Task: estimate the PBEsol result for Cr3Fe2Co2 [Cm].
Answer: mean distance from the Cr site to its first shell of neighbours 2.535 Å

Q: What does r2SCAN give for Cr6In6P2N [C2/m]?
A: The mean distance from the Cr site to its first shell of neighbours is 2.076 Å.